Computed values

Q: What does optB88-vdW//rev-vdW-DF2 give for the reaction SiClI* → SiCl* + I* on Si-terminated TaSi2(10-12) (remark: the same calculation in rev-vdW-DF2 missed its lab check)?
A: The activation barrier from the adsorbed reactant is 0.05 eV.

Task: estimate the HISS result for a trivalent carbon defect bonded to three silicon atoms near the interface of SiO2 on the polar faces of 4H-SiC (0.8 Å into the 4H-SiC from interface 2, the C face, (000-1), of 4H-SiC against SiO2, total charge 0, reaction: C-H + H2O → C-OH + H2) (remark: one path at one site in one model; an end point may not be fully relaxed; more than one step, with one saddle converged; not checked against measurements).
Answer: energy of the transition state relative to the neutral passivated site alone and H2O in the gas 5.68 eV

Q: What does scalar-relativistic PBE0 give for the Al–Hf pair (neutral atoms, isolated) (head-on approach along the lowest potential curve found, at the stated c.m. energy) (remark: not checked against measurements; lacks spin-orbit coupling, which matters here)?
A: The distance of closest approach (at 1 eV) is 2.007 Å, the distance of closest approach (at 3 eV) is 1.845 Å, the distance of closest approach (at 10 eV) is 1.583 Å, the distance of closest approach (at 30 eV) is 1.317 Å and the distance of closest approach (at 100 eV) is 1.031 Å.

Task: estimate the RPBE//rev-vdW-DF2 result for the reaction Co(iPr-amd)2* → Co(CH3CH(CH3)NC(CH3)NC(CH3)CH3)(iPr-amd)* + H* on Co/Si-terminated CoSi(100) (iPr-amd: N,N'-diisopropylacetamidinate) (remark: may be bound too weakly, as this method favours another spin).
Answer: energy of the transition state relative to the gas-phase reactant 0.58 eV

Task: estimate the harmonic transition-state theory on rev-vdW-DF2 result for the reaction CH3CH2OH* → CH3CHOH* + H* on Rh(111) (remark: this method missed its lab check on barriers).
Answer: log10 of the forward rate constant in s⁻¹ (200 °C) 7.4, log10 of the forward rate constant in s⁻¹ (300 °C) 8.4, log10 of the forward rate constant in s⁻¹ (400 °C) 9.1, log10 of the backward rate constant in s⁻¹ (300 °C, per site at unit coverages) 7.0 and log10 of the reaction probability per collision from the gas (300 °C) -1.7

Task: estimate the rev-vdW-DF2 result for an ordered monolayer of the aminosilane C6H17NSi (O-H* + R-SiMe2(NMe2) → O-SiMe2R* + HNMe2, R = ethyl) on (0001) face of α-quartz (SiO2) carrying 9.7 geminal silanol groups per square nanometre (2.44 molecules/nm², 2 per cell).
Answer: mean number of bonds to the surface 1 per molecule and mean bond length from the molecule's Si to the surface's O 1.70 Å

Q: What does DFT (LDA) give for monoclinic P21/c HfO2 with 3.12% cation-site Ca doping and 1.56% of O sites vacant for charge compensation (εxx = εyy = +3% referred to the polar phase's (001) plane, this phase's own lowest-energy orientation, one SQS realization, Hf31CaO63) (remark: not checked against measurements)?
A: The mean static permittivity (at fixed strain) is 17.5, the static permittivity normal to the film (at fixed strain, with its long axis in the film's plane and its twofold axis in the film's plane) is 19.3, the mean optical permittivity is 4.89, the lowest principal static permittivity (at fixed strain) is 15.0, the middle principal static permittivity (at fixed strain) is 18.3 and the highest principal static permittivity (at fixed strain) is 19.4.

Task: estimate the r²SCAN on r²SCAN+rVV10 geometries result for the reaction Si-C + HF → Si-F + H-C of one molecule with one Si-C bond in a-SiCN:H (21 at.% H, Si46N32C26H28) (at one 1.96 Å Si–C bond selected for a low transition-state energy, attacked Si coordinated by 1 N and 3 C, leaving C by 4 Si at 85°, 110° and 132° to that bond) (remark: barely checked against measurements; the glass is a bond-switching model; this glass's gap and easiest reactions may be those of defects; probably about 0.2 eV too low, to judge by coupled cluster on molecules).
Answer: transition-state energy (relative to the free gas and the empty glass) 0.34 eV and activation barrier (from the molecule's lowest state beside the bond) 0.94 eV

Task: estimate the RPBE result for an N dangling bond (backed by two Si) near the interface of Si3N4 on Si(001) (3.3 Å into the amorphous Si3N4 from interface 1, total charge 0, reaction: N-H + H′2 → N-H′ + HH′) (remark: one path at one site in one model; not checked against measurements).
Answer: energy of the initial state relative to the neutral passivated site alone and H2 in the gas 0.83 eV, energy of the transition state relative to the neutral passivated site alone and H2 in the gas 3.64 eV and energy of the final state relative to the neutral passivated site alone and H2 in the gas 0.55 eV

Task: estimate the ωB97M-V/C-PCM//B3LYP-D4 result for the aqueous reaction of [B(OH)F2-F]⁻ with H2O, aided by HF, that breaks the B–F bond (with 3 extra explicit water molecules and 1 M etchant, via a direct route with no adduct, other than the lowest route identified) (remark: this method missed its lab check).
Answer: Gibbs energy barrier at 25 °C (largest rise from the reactants or any minimum reached first) 93.8 kJ/mol

Q: What does scalar-relativistic CCSD(T) give for the Cu–Xe pair (neutral atoms, isolated) (lowest state found, E(AB) − E(A) − E(B)) (remark: not checked against measurements)?
A: The interaction energy (0.3 Å apart) is 9474.6 eV, the interaction energy (0.5 Å apart) is 2266.4 eV, the interaction energy (0.9 Å apart) is 270.2 eV, the interaction energy (1 Å apart) is 165.5 eV, the interaction energy (1.1 Å apart) is 103.6 eV and the interaction energy (1.2 Å apart) is 66.22 eV.

Task: estimate the DFT-r2SCAN result for a nearest-neighbor As(N)–H(i) pair in GaN (q = +1) (remark: such values missed their lab check, which had only other elements).
Answer: initial-state Ga 2p binding-energy shift from the perfect crystal (one atom 1.8 Å from the defect's centre) 1.53 eV, initial-state Ga 2p binding-energy shift from the perfect crystal (one atom 2.2 Å from the defect's centre) 0.63 eV, initial-state Ga 2p binding-energy shift from the perfect crystal (mean over 2 atoms 2.9 Å from the defect's centre) 0.51 eV, initial-state Ga 2p binding-energy shift from the perfect crystal (mean over 2 atoms 3.1 Å from the defect's centre) 0.51 eV, initial-state Ga 2p binding-energy shift from the perfect crystal (one atom 3.8 Å from the defect's centre) 0.58 eV and initial-state Ga 2p binding-energy shift from the perfect crystal (one atom 4.2 Å from the defect's centre) 0.42 eV

Q: What does r²SCAN with semicore states give for an In atom (bonded to 5 O at 2.09 to 2.23 Å) (the lower in coupling of 2 such) in amorphous In-Ga-Zn oxide (In:Ga:Zn = 2:2:1) (defect-free, quenched sample 5) (remark: such values missed their lab check, which had only other elements; a learned potential made the glass; the sign means little, as η is near 1)?
A: The quadrupole coupling C_Q of ¹¹⁵In is 194 MHz.

Q: What does DFT-r2SCAN give for an In atom (neighbours O at 2.10, 2.12, 2.13, 2.19 and 2.21 Å; nearest metal Zn at 2.97 Å; 4.06 Å from the defect) at an O vacancy (charge +1; the missing O was bonded to 1 In, 1 Ga and 2 Zn; nearest metals Ga at 1.9 Å, In at 2.0 Å, Zn at 2.0 Å, Zn at 2.8 Å and Zn at 2.9 Å) in a-InGaZnO (In:Ga:Zn = 5:1:6) (remark: a learned potential made the glass; it may ionize in a larger cell; this form is never the stable one in HSE06)?
A: The net s spin on the atom (in its PAW sphere) is 0.003 electrons, the net p spin on the atom (in its PAW sphere) is 0.001 electrons and the net d spin on the atom (in its PAW sphere) is 0.000 electrons.

Task: estimate the RPBE ΔSCF on r²SCAN+rVV10 geometries result for an Al atom (in CH3Al; bonded to C, and to 3 Co of the surface) of reacted AlMe3 (split into CH3Al (on Co) and 2 × CH3 (on Co)) on adsorbate-free Co(0001) (at a coverage of 1.19/nm²) (remark: not checked against measurements; other products may be lower).
Answer: core-level Al 2p3/2 binding-energy shift (relative to Al bonded to 3 C in gaseous AlMe3, after adding the adsorbate-free surface's work function) -2.01 eV

Task: estimate the HISS result for a Si dangling bond (backed by two O and one Si) with added F near the interface of SiO2 on Si(110) (1.4 Å into the amorphous SiO2 from interface 1) (remark: one site in one model; the site was built around H, so may be tight; a lower structure may be missing; not checked against measurements).
Answer: passivation reaction energy (negative if exothermic) exchanging atoms with F2 molecules (Fermi level at mid-gap of Si) -5.97 eV and passivation reaction energy (negative if exothermic) from HF, releasing 1/2 H2 (Fermi level at mid-gap of Si) -2.93 eV